{"formula": "amorphous InGaZnO4 (cooled at 270 K/ps)", "case": "In atom (bonded to 4 O at 2.03 to 2.12 Å), defect-free, quenched sample 7", "xc": "r2SCAN with semicore states", "remark": "such values missed their lab check, which had only other elements; a learned potential made the glass", "¹¹⁵In nuclear quadrupole coupling constant (C_Q) [MHz]": 214}